Calculated properties

r²SCAN+rVV10 run on trigonal Br6GeHoTl in P312 finished: dNN(Ho–Br) = 2.78 Å, dNN(Ge–Br) = 2.79 Å, dNN(Tl–Br) = 3.25 Å
r2SCAN meta-GGA run on tetragonal GaSi3Sr2Zn4 in P-4m2 finished: elastic tensor component C11 = 112 GPa, elastic tensor component C13 = 39.8 GPa, elastic tensor component C33 = 141 GPa, elastic tensor component C44 = 31.1 GPa, elastic tensor component C66 = 43.8 GPa
r²SCAN+rVV10 run on monoclinic Pt2Se6Sn in C2/m finished: main component Vzz of the EFG tensor at Sn = -4.33 ×10²¹ V/m², asymmetry parameter of the electric field gradient at Sn = 0.96
r2SCAN meta-GGA run on orthorhombic CrInS4Zn in Imma finished: hole mass along the b-axis = 0.47 mₑ, c-axis hole effective mass = 3.8 mₑ, effective hole mass parallel to a = 8.1 mₑ
r2SCAN meta-GGA run on orthorhombic CuPdTi in Pnma finished: mean imaginary part of the interband dielectric function from 800 to 2500 nm = 26
r2SCAN meta-GGA run on tetragonal ClGdO4Sb2 in P4/mmm finished: electron density-of-states effective mass = 0.30 mₑ, effective DOS Nc (T = 300 K) = 4.1e+18 cm^-3, energy difference from the first conduction band to the next with the same spin = 2.05 eV, hole eff. mass = 0.87 mₑ, hole DOS effective mass = 1.6 mₑ, valence band effective density of states Nv at 300 K = 4.9e+19 cm^-3
r²SCAN+U shifted to the HSE06 gap run on monoclinic CaO12Ra4U3 in C2/m finished: calculated onset–gap separation (E_onset − E_gap) = 0.00 eV, direct optical absorption onset E_onset at 10 μm⁻¹ = 2.16 eV, 589 nm absorption coefficient due to k-conserving transitions = 6.1 per μm, theoretical maximum power conversion efficiency of a 0.5 μm thick solar cell from direct absorption = 18.1 %
r2SCAN meta-GGA run on monoclinic CuS4Y5 in C2/m finished: Y 4d contribution to N(EF) in states per eV per Y atom = 0.64, Cu 3d contribution to N(EF) in states per eV per Cu atom = 0.085, S 3p contribution to N(EF) in states per eV per S atom = 0.075